Calculated properties

TaAu6Al (P4/mmm) by TM => density of states within about 0.2 eV of the Fermi level 0.329 states/eV per atom
Al1 Cu1 Ni2 (No. 139), +0.5% (001) biaxial strain by r2SCAN meta-GGA => density of states within about 0.2 eV of the Fermi level 0.302 states/eV per atom, mean Fermi velocity 7.158 10⁵ m/s, energy relative to the unstrained cell 0.298 meV/atom, mean in-plane stress, positive in tension 0.691 GPa
Ga1 P3 (No. 166) by optB88-vdW => density of states within about 0.2 eV of the Fermi level 0.148 states/eV per atom
C3 Ti4 (No. 12) by rVV10 => density of states within about 0.2 eV of the Fermi level 0.419 states/eV per atom